Computed values

r2SCAN ΔSCF gives a Ga atom (neighbours O at 1.81, 1.86, 1.89, 2.06 and 2.13 Å; nearest metal Ga at 2.78 Å; 2.4 Å from the defect) at interstitial H (charge +1; as a hydroxyl; nearest metals Ga at 2.4 Å, Ga at 2.4 Å, Ga at 2.9 Å, Ga at 3.1 Å and Ga at 3.7 Å) in amorphous GaZnO_x (Ga/Zn = 1/1) (remark: not checked against measurements; a learned potential made the glass; without the cell's charged background, about 0.2 eV higher per unit of positive charge) a Ga 2p core-level binding energy shift relative to the Ga average in the defect-free film of 0.13 eV.